Computed values

solid Fe(C8H7F3NOS)2 (C8H7F3NOS has SMILES Cc1nc(C=C([O-])C(F)(F)F)sc1C), molecular crystal, space group C2/c, 4 formula units per primitive cell by rev-vdW-DF2 (remark: this method missed its lab check on differences between like compounds; probably too high, as the crystal has no thermal expansion or disorder) -> entropy change on sublimation at 298 K and 1 bar 276 J/(mol K)